Computed values

## Pb₁₀Mg₂Te₃Se₆S₃ in I4/mmm
PET-OMat-S (machine-learned potential) results
remark: doubtful: the cell and its end members may not have kept one structure
energy of mixing from Pb5MgSe3S3 and Pb5MgTe3Se3 in the P4/mmm structure: 7.664 meV/atom

## Pb₅MgTeSe₃S₂ in I4mm
PBEsol results
remark: doubtful: the cell and its end members may not have kept one structure
energy of mixing from Pb5MgSe3S3 and Pb5MgTe3Se3 in the P4/mmm structure: 9.936 meV/atom